Simulation summary

DyPdAs (Pnma) / DFT-r2SCAN / fraction of incident sunlight absorbed by an opaque specimen: 55 % / light transmittance τ<sub>v</sub> of a 10 nm layer: 24 % / width of the hyperbolic frequency range: 0.00 eV / average interband dielectric loss factor ε″ over the 800–2500 nm band: 11